Calculated properties

1. OH-terminated α-cristobalite SiO₂(101) with 4.9 single Si-OH groups per nm², band of the bend of CH bonded to two C and O (mixed with the umbrella of CH3 bonded to C; 6 modes per cell) at the reacting site after the step O-H* + Hf(OiPr)4 → O-Hf(OiPr)3* + iPrOH, 1.6 nm² cell: rev-vdW-DF2 (remark: not checked against measurements; the product may have lower forms) absolute IR intensity A per cell (E-field perpendicular to the surface) 6.4 km/mol
2. otherwise H-terminated Si(001)-2×1, band of the wag of SiH2 bonded to two Si (mixed with the bend of SiH bonded to Cl and two Si; one mode per cell) at the reacting site before the step Cl* + H* → HCl(g) (with one atom from each of two neighbouring top atoms that aren't dimerised (SiH-Cl and SiH-H); each site atom also has an outer H), 2.4 nm² cell: r2SCAN+rVV10 (remark: not checked against measurements) absolute IR intensity A per cell (E-field perpendicular to the surface) 0.0 km/mol
3. β-Si3N4(0001) with 6.0 NH2 and 6.0 NH per nm², band of the rock of NH2 bonded to Si (3 modes per cell) at the reacting site after the step N-H* + SiMe3(NMe2) → N-SiMe2(NMe2)* + CH4, 1.5 nm² cell: DFT-PBEsol (remark: not checked against measurements; the product may have lower forms) absolute IR intensity A per cell (E-field perpendicular to the surface) 16 km/mol